1. rhombohedral Al₂B₂CaO₇ in R32, no. 155: PBEsol static dielectric constant ε0 5.4
2. Pt2PdAl in Fmmm: r2SCAN a 7.652 Å, unit-cell parameter b 7.703 Å, lattice constant c 7.960 Å, density 14.82 g cm⁻³, ⟨dNN⟩ 2.574 Å
3. monoclinic Cd₃Hg₃Se₂Te₄ in Cm, no. 8, ε_[010] = -1.2%, uniaxial: CAM-B3LYP calculated minimum direct band gap 2.998 eV
4. trigonal BeCdS₄Zn₂ in P3m1, no. 156, sheared by +6.75% between the [1-100] and [0001] axes: r2SCAN+D3(BJ) average ε∞ 5.351, directionally averaged long-wavelength refractive index 2.313